crystal & space group & case & functional & remark & result \\
\hline
trigonal AlTi & P-3m1 & - & DFT-PBE & - & density of states within about 0.4 eV of the Fermi level 0.805 states/eV per atom \\
trigonal MoVN2 & P-3m1 & neutral H(i) defect, 36-site supercell & DFT-PBEsol & - & density of states within about 0.4 eV of the Fermi level 0.453 states/eV per atom \\
orthorhombic Zn2Th3La & Fmm2 & neutral V(Zn) defect, 24-site supercell & DFT-r2SCAN & - & density of states within about 0.4 eV of the Fermi level 1.116 states/eV per atom \\
WTaN2 & P-6m2 & neutral N interstitial, 36-atom cell & DFT-PBEsol & - & density of states within about 0.4 eV of the Fermi level 0.348 states/eV per atom \\
W3GeSi5 & Fmm2 & - & DFT-PBE & - & density of states within about 0.4 eV of the Fermi level 0.143 states/eV per atom \\
trigonal Au3Sb4Sn2 & P-3m1 & Ga(Sb) defect (site 2 of 2), 25% Ga-doped & PBE+D3(BJ) & - & density of states within about 0.4 eV of the Fermi level 0.380 states/eV per atom \\
cubic Sc3LuS4 & Pm-3m & - & DFT-PBE & - & density of states within about 0.4 eV of the Fermi level 0.515 states/eV per atom; shear modulus (Hill average) 52.63 GPa; Young's modulus (Hill average) 134.2 GPa; highest zone-centre vibration of the computed cell 317.6 cm⁻¹; energy of mixing from ScS and LuS in the Fm-3m structure 3.946 meV/atom; Poisson's ratio (Hill average) 0.275 \\
CSi3 & Pm & - & r²SCAN+rVV10 & - & density of states within about 0.4 eV of the Fermi level 0.161 states/eV per atom \\
rhombohedral ordered Hf0.5Zr0.5C & R-3m & neutral V(Hf) defect, 28-site supercell & DFT-PBEsol & - & density of states within about 0.4 eV of the Fermi level 0.296 states/eV per atom \\
hexagonal PtFeAs & P-62m & - & WC & - & density of states within about 0.4 eV of the Fermi level 1.010 states/eV per atom; spin polarisation near the Fermi level -58.94 %; largest spin moment on one atom 2.652 μB \\
orthorhombic MoW3GeSi7 & Amm2 & Ti(W) defect (next to 10 Si), 1 in every 6 substituted & DFT-PBE & - & density of states within about 0.4 eV of the Fermi level 0.231 states/eV per atom \\
cubic Ru2CrLi & Fm-3m & Ni(Ru) defect, 1 in every 16 substituted & DFT-PBE & - & density of states within about 0.4 eV of the Fermi level 0.777 states/eV per atom \\
MoSeTe & - & atomically thin sheet & DFT-PBEsol & doubtful & density of states within about 0.4 eV of the Fermi level 0.284 states/eV per atom \\
hexagonal Al5W & P6322 & In(Al) defect (site 2 of 3), 1 in every 30 substituted & DFT-r2SCAN & - & density of states within about 0.4 eV of the Fermi level 0.176 states/eV per atom \\
trigonal Sn3CuAu2 & P-31m & Ga(Au) defect (site 1 of 3), 25% Ga-doped & DFT (LDA) & - & density of states within about 0.4 eV of the Fermi level 0.409 states/eV per atom \\
orthorhombic NiSi & Pmmn & Zn(Ni) defect, 6.25% Zn doping, +0.75% biaxial strain in the (001) plane & DFT-PBE & - & density of states within about 0.4 eV of the Fermi level 0.355 states/eV per atom \\
tetragonal Ta2Si & I4/mcm & - & DFT-r2SCAN & - & density of states within about 0.4 eV of the Fermi level 0.541 states/eV per atom \\
tetragonal NbFeBa2O6 & P4/mmm & - & RPBE & - & density of states within about 0.4 eV of the Fermi level 0.188 states/eV per atom; spin polarisation near the Fermi level -42.95 %; largest spin moment on one atom 3.435 μB \\
SnSi4Ge4C & Cm & - & optB88-vdW & - & density of states within about 0.4 eV of the Fermi level 0.090 states/eV per atom; energy of mixing from SnSi4Ge5 and SnSi4C5 in the Cm structure 170.0 meV/atom \\
TaPbS2 & P63/mmc & - & DFT-PBE & doubtful & density of states within about 0.4 eV of the Fermi level 0.352 states/eV per atom \\
tetragonal VZrTe8 & P422 & - & DFT-PBEsol & - & density of states within about 0.4 eV of the Fermi level 0.369 states/eV per atom; spin polarisation near the Fermi level 8.30 %; largest spin moment on one atom 0.603 μB \\
tetragonal MoW2 & I4/mmm & Ta(W) defect, 1 in every 18 substituted & BLYP & - & density of states within about 0.4 eV of the Fermi level 0.550 states/eV per atom \\
orthorhombic Ni3Pd2IrSi3 & Amm2 & - & r²SCAN+rVV10 & - & density of states within about 0.4 eV of the Fermi level 0.371 states/eV per atom \\
trigonal TiZrHfN3 & P3m1 & neutral V(Ti) defect, 24-site supercell & optB88-vdW & - & density of states within about 0.4 eV of the Fermi level 0.304 states/eV per atom \\